| crystal | symmetry | system | functional | result |
|---|---|---|---|---|
| Nb2Pt | #140 | at 3 GPa | hybrid DFT (HSE06) | lowest zone-center optical phonon frequency (negative if imaginary) 97.48 cm^-1 |
| Cd5S2Se2Te | Imm2 | - | DFT (r2SCAN) | lowest zone-center optical phonon frequency (negative if imaginary) 30.14 cm^-1; lattice thermal conductivity (κ_xx + κ_yy + κ_zz)/3 at 300 K 4.226 W m⁻¹ K⁻¹; mean κ_lat of the monoisotopic crystal at T = 300 K 4.291 W m⁻¹ K⁻¹ |
| TiOs2Si | #225 | - | DFT (PBEsol) | lowest zone-center optical phonon frequency (negative if imaginary) 200.2 cm^-1 |
| Hg2Mg2Se3Te | #115 | - | hybrid DFT (HSE06) | lowest zone-center optical phonon frequency (negative if imaginary) 18.92 cm^-1 |